The band of the symmetric N-H stretch of weakly hydrogen-bonded NH2 bonded to Hf and Si (one mode per cell) at the reacting site before the step N-Hf(NH2)(NEtMe)2* + NH3 → N-Hf(NH2)2(NEtMe)* + HNEtMe (earlier: Hf(NEtMe)4 binds at N-H and loses NEtMe as HNEtMe, then NH3 replaces the grafted group's NEtMe with NH2, releasing HNEtMe) on β-Si3N4(0001) with 6.0 NH2 and 6.0 NH per nm² (1.5 nm² cell) was studied in rev-vdW-DF2 (remark: such values missed their lab check in r2SCAN+rVV10), where its harmonic wavenumber equals 3346 cm-1.

Within DFT-r2SCAN, the complex formed by a substitutional P impurity and a substitutional Si impurity in Ge (at the measured lattice, charge +1, C3v symmetry, local vibrational mode: the highest of 3, shared by the defect's Si and P) is found to have a harmonic wavenumber of 394 cm-1, a harmonic frequency calculated in the 64-atom host supercell with one k-point of 389 cm-1 and an ω<sub>harm</sub> (defect ²⁸Si → ³⁰Si) of 387 cm-1.

The band of the skeletal bend at C bonded to As and three C (mixed with the C-As stretch of AsH bonded to Al and C; bend of AsH bonded to Al and C; the higher in wavenumber of 2 such; one mode per cell) at the reacting site after the step AsH2C(CH3)3(g) → AsHC(CH3)3* + H* (at two bonded surface atoms (bare Al and bare As)) on clean (110) surface of AlAs (cell area 1.4 nm²) was studied in rev-vdW-DF2 (remark: the product may have lower forms), where its harmonic wavenumber equals 507 cm-1.

Within DFT-r2SCAN, the complex formed by a Ta-for-Mo substitution and an interstitial H atom in molybdenite (MoS<sub>2</sub>) (space group P6<sub>3</sub>/mmc) (2H polytype, at the measured lattice, charge 0, C2v symmetry, local vibrational mode: the 2nd highest of 4) is found to have a harmonic wavenumber of 1531 cm-1 and an ω<sub>harm</sub> (defect H → D) of 1087 cm-1.

The band of the symmetric Ru-N stretch of NH bonded to three Ru (one mode per cell) at the reacting site after the step NH2* → NH* + H* (earlier: NH2 is adsorbed alone) on bare Ru(0001) (1.0 nm² cell) was studied in DFT-PBEsol (remark: such values missed their lab check in r2SCAN+rVV10; the product may have lower forms), where its harmonic wavenumber equals 574 cm-1.

Within r2SCAN+rVV10, the band of the torsion of OH bonded to Si (one mode per cell) at the reacting site before the step O-H* + O-MoOCl3* → (O)2MoOCl2* + HCl (earlier: MoOCl4 binds at O-H and loses Cl as HCl) on a-SiO<sub>2</sub> surface at a coverage of 4.1 OH/nm² (cell area 1.5 nm²) (remark: such values missed their lab check in r2SCAN+rVV10; one small patch, and a learned potential made the glass; less sure, as it couples to atoms that were held) is found to have a harmonic wavenumber of 527 cm-1 and an ω<sub>harm</sub> (D in place of H) of 393 cm-1.

Within PBEsol at r2SCAN's lattice, the complex formed by a substitutional S impurity and an interstitial H atom in C (space group Fd-3m) (charge 0, Cs symmetry, local vibrational mode: the highest of 3, mainly a stretch of S-H) is found to have a harmonic wavenumber of 3003 cm-1.

Within DFT-PBEsol, the band of the Al-C stretch of C bonded to Al and O (one mode per cell) at the reacting site after the step Mo(CO)6 → Mo(CO)5* + CO* on clean Al(111) surface (cell area 1.1 nm²) (remark: such values missed their lab check in r2SCAN+rVV10; the product may have lower forms) is found to have a harmonic wavenumber of 409 cm-1.

The complex formed by a P-for-Si substitution and a Ti-for-Si substitution in 4H-SiC (space group P6<sub>3</sub>mc) (4H polytype, charge 0, C1 symmetry, local vibrational mode: the only one, mostly of atoms other than the defect's P, in a phonon gap) was studied in DFT-r2SCAN (remark: its lab check passed, but had no case like this), where its harmonic wavenumber equals 672 cm-1 and its harmonic vibrational frequency with carbon-13 substituted for carbon-12 at a neighbouring site 1.76 Å from the defect's phosphorus atom equals 655 cm-1.

Within DFT-r2SCAN, the complex formed by a Ta-for-Hf substitution and an interstitial H atom in monoclinic HfO<sub>2</sub> (charge -1, C1 symmetry, local vibrational mode: the 2nd highest of 3) is found to have a harmonic wavenumber of 1298 cm-1 and an ω<sub>harm</sub> (defect H → D) of 943 cm-1.

A loss peak (mostly the scissor of NH2 bonded to Si) in the infrared difference spectrum (after less before, reacting groups only, field normal to the surface, 20 cm-1 line width) of the step N-H* + Hf(NEtMe)4 → N-Hf(NEtMe)3* + HNEtMe on fully passivated Si(100)-2×1 with one NH<sub>2</sub> on each dimer atom along one side of the row and one H on each along the other (cell area 1.2 nm²) was studied in r2SCAN+rVV10 (remark: the product may have lower forms), where its harmonic wavenumber equals 1569 cm-1.

Within HSE06 at r2SCAN's lattice, the complex formed by a Si-for-Ga substitution and the N self-interstitial in GaN (charge +1, Cs symmetry, local vibrational mode: the highest of 11, mainly a stretch of N-N) is found to have a harmonic wavenumber of 1338 cm-1.

Within DFT-PBEsol, the band of the bend of OH bonded to Ga (mixed with the bend of OH bonded to two Zn; one mode per cell) at the reacting site after the step O-H* + O-ZnEt* → (O)2Zn* + C2H6 (earlier: ZnEt2 binds at O-H and loses Et as C2H6) on a-InGaZnO<sub>4</sub> surface at a coverage of 6.9 OH/nm² (cell area 1.2 nm²) (remark: such values missed their lab check in r2SCAN+rVV10; one small patch, and a learned potential made the glass; the product may have lower forms) is found to have a harmonic wavenumber of 824 cm-1.

Within r2SCAN+rVV10, a gain peak (mostly the antisymmetric deformation of CH3 bonded to Si) in the infrared difference spectrum (after less before, reacting groups only, field normal to the surface, 20 cm-1 line width) of the step O-H* + SiMe3(NMe2) → O-SiMe3* + HNMe2 on hydroxylated (0001) surface of hexagonal La<sub>2</sub>O<sub>3</sub> with 10.0 OH groups per square nanometer (cell area 1.2 nm²) (remark: such values missed their lab check in r2SCAN+rVV10; one of several forms of this termination; the product may have lower forms) is found to have a harmonic wavenumber of 1453 cm-1.

The band of the Mo-O stretch of O bonded to two Al and Mo (mixed with the Al-O stretch of O bonded to two Al and Mo; one mode per cell) at the reacting site after the step MoCl5 → MoCl4* + Cl* on pristine (0001) facet of alpha-Al<sub>2</sub>O<sub>3</sub> (cell area 1.4 nm²) was studied in DFT-PBEsol (remark: such values missed their lab check in r2SCAN+rVV10; the product may have lower forms), where its harmonic wavenumber equals 752 cm-1.

Within r2SCAN+rVV10, a gain peak (mostly the umbrella of CH3 bonded to three Mo) in the infrared difference spectrum (after less before, reacting groups only, field normal to the surface, 20 cm-1 line width) of the step AlMe2(OiPr) → AlMe(OiPr)* + Me* on clean Mo(110) surface (cell area 1.1 nm²) (remark: such values missed their lab check in r2SCAN+rVV10; the product may have lower forms) is found to have a harmonic wavenumber of 1252 cm-1.

Within DFT-r2SCAN, Al on Zn's site next to Mg on Zn's site in wurtzite ZnO (space group P63mc) (charge +1, Cs symmetry, local vibrational mode: the 9th highest of 9, in a phonon gap) (remark: its lab check passed, but had no case like this) is found to have a harmonic wavenumber of 301 cm-1, a harmonic vibrational wavenumber after ²⁴Mg → ²⁶Mg substitution of the defect Mg atom of 300 cm-1 and a harmonic wavenumber after ¹⁶O → ¹⁸O isotopic substitution of one oxygen atom 1.79 Å from the defect's aluminum of 299 cm-1.

The band of the C-H stretch of CH bonded to two C and Ru (5 modes per cell) at the reacting site after the step RuCp2 → Ru(C5H5)* + C5H5* on clean Rh(111) surface (cell area 1.0 nm²) was studied in r2SCAN+rVV10 (remark: such values missed their lab check in r2SCAN+rVV10; the product may have lower forms), where its harmonic freq. (intensity-weighted avg.) equals 3237 cm-1, its band position with Morse anharmonic correction equals 3111 cm-1 and its ω<sub>harm</sub> (D in place of H) equals 2409 cm-1.

N on O's site next to a vacancy of O in rutile GeO2 (space group P42/mnm) (charge -1, C1 symmetry, local vibrational mode: the only one) was studied in HSE06 at r2SCAN's lattice (remark: its lab check passed, but had no case like this), where its harmonic wavenumber equals 977 cm-1.

Within DFT-r2SCAN, the complex formed by a P-on-In antisite defect and an In vacancy defect in InP (charge -1, Cs symmetry, local vibrational mode: the 6th highest of 10 found about its light atoms, mostly of atoms other than the defect's P, in a phonon gap) (remark: its lab check passed, but had no case like this; further local modes may be missing) is found to have a harmonic wavenumber of 274 cm-1.

Within HSE06 at r2SCAN's lattice, the complex formed by an Al-for-Zr substitution and a N-for-O substitution in monoclinic ZrO<sub>2</sub> (charge +3, at a 3-fold site of O, C1 symmetry, local vibrational mode: the 2nd highest of 2, an asymmetric O-N-O stretch) (remark: its lab check passed, but had no case like this) is found to have a harmonic frequency calculated in the 72-atom host supercell with one k-point of 1087 cm-1.

The band of the antisymmetric Al-N stretch of N bonded to three Al and Hf (mixed with the Hf-N stretch of N bonded to three Al and Hf; the highest in wavenumber of 3 such; one mode per cell) at the reacting site after the step Hf(NMe2)4 → Hf(NMe2)3* + NMe2* on bare AlN(10-10) surface (cell area 0.9 nm²) was studied in rev-vdW-DF2 (remark: the product may have lower forms), where its harmonic wavenumber equals 764 cm-1.

Within DFT-PBEsol, the band of the symmetric Ir-O stretch of O bonded to two Ir and Ru (one mode per cell) at the reacting site after the step RuCp2 → Ru(C5H5)* + C5H5* on p(2×2)-O on Ir(111) at a quarter monolayer in fcc hollows (cell area 1.0 nm²) (remark: such values missed their lab check in r2SCAN+rVV10; the product may have lower forms) is found to have a harmonic wavenumber of 446 cm-1.